{"formula": "orthorhombic LiAg7Cr8Hf8S32", "sg": "Fmm2, #42", "xc": "DFT-r2SCAN", "volume [Å³/atom]": 20.3}
{"formula": "tetragonal ZrNbN", "sg": "P4/nmm, #129", "xc": "r²SCAN, at 300 K with vibrations", "volume at 300 K with vibrations by r2SCAN [Å³ per atom]": 14.56}
{"formula": "tetragonal ordered Hg0.25Cd0.75Te", "sg": "I-42m, #121", "case": "(110) facet", "xc": "DFT-r2SCAN", "surface energy [J/m2]": 0.24}
{"formula": "orthorhombic ZrGe2O6", "sg": "Pbcn, #60", "xc": "DFT (LDA)", "formation energy [eV/atom]": -2.61}
{"formula": "hexagonal Cu6ZnSi", "sg": "P-6m2, #187", "xc": "DFT-r2SCAN", "mean energy of a set of vacancies [eV]": 0.84}
{"formula": "triclinic Ba7CdAl16O32", "sg": "P1, #1", "xc": "r²SCAN0", "calculated least direct gap [eV]": 6.07, "density [g/cm³]": 4.13, "energy above competing phases [meV/atom]": 21}
{"formula": "In5Bi3", "sg": "I4/mcm", "xc": "DFT-r2SCAN", "density [g/cm³]": 8.63, "energy above competing phases [meV/atom]": 100, "cohesive energy [eV/atom]": 2.32, "states at Fermi level [per eV per atom]": 0.49}
{"formula": "monoclinic HfTiC", "sg": "C2/m, #12", "xc": "DFT-r2SCAN", "bulk modulus [GPa]": 138}
{"formula": "tetragonal ordered SrSe0.2S0.8", "sg": "I4/mmm, #139", "xc": "DFT-r2SCAN", "net magnetic moment [μB/atom]": 0.00}
{"formula": "tetragonal BeIn2SiN4", "sg": "I-4, #82", "xc": "DFT-r2SCAN", "density [g/cm³]": 5.87, "energy above competing phases [meV/atom]": 91, "cohesive energy [eV/atom]": 4.71}
{"formula": "tetragonal HfCuGeAs", "sg": "P4/nmm, #129", "xc": "r²SCAN+rVV10", "density [g/cm³]": 10.00, "energy above competing phases [meV/atom]": 3, "cohesive energy [eV/atom]": 5.07, "states at Fermi level [per eV per atom]": 0.12}
{"formula": "La4F", "sg": "P-43m", "case": "no spin", "xc": "DFT-r2SCAN", "volume [Å³/atom]": 35.5}